{"formula": "Mn₂HoGe₂", "sg": "I4/mmm", "case": "(101) surface, top layer Ge, then Mn", "xc": "DFT (r2SCAN)", "mean in-plane tensile surface stress [N/m]": 1.2}